Computed values

Within r2SCAN+rVV10, a freestanding (011)-oriented Hf0.5Zr0.5O2 thin film 8 cation layers thick, cut from the ferroelectric orthorhombic Pca2_1 phase (polarization along c, alternating Hf and Zr planes, 1 O replaced by NH per 37 Å² cell on each surface) (remark: not checked against measurements; it may have no barrier to the lower form; only metastable) is found to have a mean metal–NH distance for NH bonded to 3 metal atoms at the positive polar face of 2.30 Å, a mean Bader charge of μ_3-NH on the face at the positive end of the polarization of -1.24 e, a mean cation–O bond length for 2-coordinate O on the positively polarized surface of 2.00 Å, an average q_Bader of O bound to 2 cations (P+ face) of -1.28 e, a mean cation–O bond length for 3-coordinate O on the positively polarized surface of 2.12 Å and an average q_Bader of O bound to 3 cations (P+ face) of -1.31 e.